According to hybrid DFT (HSE06), GdHI2 [P63/mmc] has a calculated band gap of 3.70 eV.
At the r²SCAN+rVV10 level, Cs2YAgAt6 [Fm-3m] shows an average Bader volume per Cs atom of 44.6 Å3, an average Bader volume per Y atom of 16.5 Å3, an average Bader volume per Ag atom of 20.9 Å3 and an average Bader volume per At atom of 56.1 Å3.
At the hybrid DFT (HSE06) level, As1 I6 Li2 Na1 [R3] shows a calculated smallest direct band-gap energy Eg,dir of 3.11 eV, a calculated band gap in the presence of spin-orbit coupling of 2.78 eV and a calculated min. direct gap (incl. SOC) of 2.78 eV.
According to DFT (r2SCAN), Ir1 Pd2 Sc4 Sn1 [R-3m] has a Re(ε) at 633 nm of -2.0 and an imaginary permittivity ε″ at 633 nm of 11.
At the DFT (r2SCAN) level, Co1 Fe2 Ti3 [P4/mmm] shows a Drude plasma frequency of 4.39 eV, a r.m.s. Fermi speed of 4.62 ×10⁵ m/s, a product of resistivity and mean free path of 12.5 ×10⁻¹⁶ Ω m², a minimum unscreened plasma frequency of 4.33 eV, a largest principal value of ωp of 4.51 eV and a best-axis ρλ of 12.4 ×10⁻¹⁶ Ω m².
At the r²SCAN shifted to the HSE06 gap level, Na3 Pr1 S6 Tm2 [C2/m] (remark: 4f levels left out) shows a direct optical absorption onset E_onset at 1 μm⁻¹ of 3.91 eV, a calculated energy difference ΔE (absorption onset minus band gap) of 0.71 eV, a direct optical absorption onset E_onset at 10 μm⁻¹ of 4.03 eV, a direct-transition absorption coefficient α(589 nm) of 0.00 per μm and an ideal solar cell efficiency for a 0.5 μm thick absorber with direct absorption only of 0.2 %.
At the DFT (r2SCAN) level, As4 Hf2 Ni3 Pd1 Zr1 [Pm] shows a worst-axis ρ0λ of 216 ×10⁻¹⁶ Ω m².
At the DFT (r2SCAN) level, Ba2Ir3 [Cmce] shows a mean Bader charge on barium atoms of 1.20 e and a mean Bader charge on iridium atoms of -0.80 e.